Simulation summary

Crystal & Symmetry & Functional & Reflectance at a wavelength of 450 nm [%] & Reflectance at a wavelength of 550 nm [%] & Reflectance at a wavelength of 633 nm [%] & Reflectance at a wavelength of 650 nm [%] \\
\hline
Ca1 Co4 Si6 & I-42m, No. 121 & r²SCAN & 49 & 47 & 46 & 46 \\
La3 N6 Ti2 & I4/mmm, No. 139 & r²SCAN & 28 & 31 & 32 & 32 \\
Cu1 Ir4 Sc5 & P4/mmm, No. 123 & r²SCAN & 33 & 52 & 65 & 66 \\
Ca1 Cu2 Mg2 Sn2 & R-3m, No. 166 & r²SCAN & 55 & 47 & 50 & 49 \\
Ge2 Hf3 P1 & Immm, No. 71 & r²SCAN & 51 & 47 & 46 & 46 \\
Mg2Pd8P & P4/mmm & r²SCAN & 55 & 59 & 62 & 62 \\
Au1 Ba1 Ga2 & R-3m, No. 166 & r²SCAN & 37 & 47 & 50 & 50 \\
La3Pd2Sb4 & C2/m & r2SCAN+rVV10 & 44 & 47 & 47 & 46 \\
B10 Ir1 Sr2 & Pbam, No. 55 & r²SCAN & 31 & 36 & 35 & 34 \\
Al4 Cu3 La2 Zn1 & P-4m2, No. 115 & r²SCAN & 53 & 51 & 47 & 47 \\
ZnSc4Se3 & Cmmm & r²SCAN & 35 & 39 & 44 & 45 \\
Ag1 Au3 Zn1 & P-1, No. 2 & r²SCAN & 54 & 81 & 88 & 89 \\
Au4 Ge3 La2 Zn1 & P-4m2, No. 115 & r²SCAN & 51 & 51 & 53 & 53 \\
Pd1 Rh1 Zn2 & P4/mmm, No. 123 & r²SCAN & 48 & 56 & 57 & 58 \\
ordered Ba0.5Sr0.5Ga0.5Al0.5 & Amm2, No. 38 & r²SCAN & 38 & 40 & 43 & 43 \\
Au6 Sn1 Zn12 & R-3m, No. 166 & r²SCAN & 78 & 79 & 78 & 78 \\